Simulation summary

Calculations on Hf3Zn3N (space group Fd-3m, No. 227) with r²SCAN+rVV10 yield a ρ_calc of 11.76 g cm⁻³, an energy relative to competing phases of -34 meV/atom, a crystal binding energy relative to isolated atoms of 5.10 eV per atom and a total density of states (TDOS) at EF of 0.45 per eV per atom.
With r²SCAN, we obtain for TaNb2Be9 (space group R-3m, No. 166) a B0 of 162 GPa.
With r²SCAN, we obtain for the (110) surface of Ag2HgGeSe2S2 (space group Pmn21) a surface energy per unit area of 0.17 J m-2.
Calculations on MoNi2Ir (space group Pnma, No. 62) with r²SCAN yield a shear modulus G of 107 GPa and a Young's modulus E of 286 GPa.
Calculations on Zr2TaC2 (space group C2/c, No. 15) with r²SCAN, from the Fermi surface yield an average plasma frequency of 3.69 eV.
With HSE06, we obtain for thorutite (thorium titanate) a calculated direct gap Eg^dir of 4.95 eV and a calculated E_gap with SO coupling of 4.61 eV.
Calculations on a Cd dopant on an Al site (CdAl) in Al17O21N3 (space group P1, No. 1) with the study of a defect (r²SCAN, against HSE06's band edges, with one trapped carrier's self-interaction removed) yield a defect formation energy at mid-gap under the most favorable growth conditions of 2.53 eV.
With r²SCAN+rVV10, we obtain for Sc2AsSe (space group P63/mmc) an E_form of -1.79 eV per atom.
With r²SCAN, we obtain for Pd13Si2 (space group P-1, No. 2) a B0 of 162 GPa.
With r²SCAN, we obtain for Ti4VGa3 (space group I4/mmm, No. 139) a B0 of 137 GPa.
With r²SCAN, we obtain for Cd16TcSi15N32 (space group P1) (remark: the magnetic order is undecided) a site magnetic moment (max.) of 0.50 μB, a magnetization of 0.02 T and a lowest energy among non-FM spin configurations, referenced to FM of 0.0 meV per magnetic atom.
Calculations on UPt4 (space group Imma) with r²SCAN yield an E_form of -0.72 eV per atom.